Compound, Space group, Theory, Remark, Mean distance between the Y site and its first-shell neighbors [Å]
Y3Te2S2, C2/m, PBEsol, doubtful: a label or description may not fit the structure that was computed, 2.815
intermetallic Y5Ga4, "C2/m, #12", r2SCAN, -, 3.329
Sr2Y2O2S3, "C2/m, #12", r2SCAN, -, 2.063
Y3Se2S2, "C2/m, #12", r2SCAN, -, 2.994